Crystal; Space group; expt.; Functional; Remark; Result
strontium nickel sulfide SrNi₂S₄; P2₁/m, monoclinic; -; DFT (r2SCAN); -; energy separation between the two highest valence bands 0.00 eV
SrAu5Zn2; Immm; -; DFT (r2SCAN); -; "shortest Au–Zn bond length 2.51 Å; shortest Sr–Au bond length 3.37 Å"
SrPt6Au6; Immm; -; DFT (r2SCAN); -; "interband ε2 at 3 eV 9.6; interband ε2 at 5 eV 6.4"
rubidium chromium uranium telluride Rb₂Cr₂UTe₆; C2/m, monoclinic; -; r2SCAN+rVV10; -; heat of formation -0.8 eV atom⁻¹
intermetallic Zr₄PdAg; P4/mmm, tetragonal; -; DFT (r2SCAN); -; "real dielectric function ε1(633 nm) -2.8; imaginary dielectric function ε2(633 nm) 30"
barium copper indium nitride Ba₁₄Cu₂In₄N₇; P2/m, monoclinic; -; r2SCAN+rVV10; -; resistivity–mean free path product along the worst axis 953 ×10⁻¹⁶ Ω m²
LiAg2VS4; I-42m; -; DFT (r2SCAN); -; "effective mass of electrons in the (001) plane 0.75 m₀; electron m* (∥ c) 0.57 m₀"
intermetallic Sr₂MgAg₃Bi₄; P4̄m2, tetragonal; -; r2SCAN+rVV10; -; "average Bader volume per Sr atom 22.4 Å^3; average Bader volume per Mg atom 8.2 Å^3; average Bader volume per Ag atom 25.3 Å^3; average Bader volume per Bi atom 38.8 Å^3"
lanthanum niobium oxide La₂NbO₅; Pnma, orthorhombic; -; DFT (r2SCAN); -; "Vzz(Nb) -13.0 ×10²¹ V/m²; niobium electric field gradient (EFG) asymmetry parameter 0.88; abs(CQ) for Nb 101 MHz; highest zero-field quadrupole resonance frequency of the Nb nuclei 15.7 MHz"
PbTe2; Pnnm; -; r2SCAN+rVV10; elastically unstable; crystallographic density Dx 6.68 g/cm3
francium lithium tungsten oxide FrLiWO₄; I4̄, tetragonal; -; r2SCAN+U shifted to the HSE06 gap; -; "direct optical absorption onset E_onset at 1 μm⁻¹ 6.64 eV; calculated E_onset − Eg 0.72 eV; direct optical absorption onset E_onset at 10 μm⁻¹ 6.85 eV; linear absorption coefficient (direct transitions, 589 nm) 0.00 per μm; ideal solar conversion efficiency of a 0.5 micron thick PV cell without phonon-assisted absorption 0.0 %"
calcium manganese oxide CaMn₂O₄; P2₁/m, monoclinic; -; r2SCAN+U; -; "electron m* at 21° relative to [101] 0.83 m₀; electron m* at 10° relative to [101̄] 9.3 m₀; electron effective mass along b 15 m₀"
magnesium metastannate; R3c, rhombohedral; MgSnO3 (phase not stated): optical gap = 3.38 eV (film, direct allowed, spray-deposited from 1:1 Mg:Sn solution, annealed at 500 C, Tauc plot); GW (G0W0@r2SCAN); -; "calculated smallest valence-to-conduction band separation at the same k-point 4.99 eV; quasiparticle weight at the valence band maximum 0.78; quasiparticle renormalization factor Z at the CBM 0.83; calculated SOC-corrected band gap 4.87 eV; calculated minimum direct band gap with spin-orbit coupling 4.99 eV"
KAsClF₃; P1̄, triclinic; -; hybrid DFT (HSE06); -; "calculated smallest valence-to-conduction band separation at the same k-point 5.89 eV; calculated SOC-corrected band gap 5.76 eV"
Ca2ZnZrS5; Cmc21; -; DFT (r2SCAN); -; "energy above the hull (EAH) 60 meV atom⁻¹; E_coh 4.75 eV atom⁻¹; crystallographic density Dx 3.41 g/cm3"
intermetallic Sr₃Ga₄; Immm, orthorhombic; -; DFT (r2SCAN); -; "reflectance at 450 nm 43 %; reflectance at 550 nm 46 %; reflectance at 633 nm 50 %; reflectance at 650 nm 51 %"